Computed values

Re₃MnIr₄ (Pmm2) / r²SCAN / bulk modulus 344 GPa
NaSnP (0001) (R3̄m) / r²SCAN+rVV10 / surface energy 0.25 J/m²
LaAuO₂ (R3̄m) / HSE06 / calculated band gap 3.73 eV
Ho2W3O12 (R-3c) / HSE06 (remark: 4f levels left out) / calculated band gap 6.18 eV
LiMgInTe₃ (Cc) / r²SCAN / net magnetic moment 0.00 μB per atom
Ta₂Sb (P4/nmm) / r²SCAN+rVV10 / density 12.74 g/cm³ / cohesive energy 6.54 eV/atom / states at Fermi level 0.399 per eV per atom
GaV₅F₂₄ (P1̄) / HSE06 / calculated band gap with spin-orbit coupling 2.06 eV
rosiaite-type calcium metaantimonate (0001) / r²SCAN / surface energy 0.92 J/m²
BaCaTi2O6 (R3), ion: H, by: interstitial, directions: 3 / a learned potential (on structures that it relaxed and DFT didn't) / migration barrier for interstitial H in all three directions, by a learned potential 0.41 eV
RbTlTi2O5 (C2/m) / r²SCAN / formation energy -2.68 eV per atom
CsCl-type ruthenium monosilicide (Pm3̄m) / r²SCAN / bulk modulus 281 GPa
TlLaTe2 (R-3m) / r²SCAN+rVV10 / density 6.65 g/cm³ / cohesive energy 4.22 eV/atom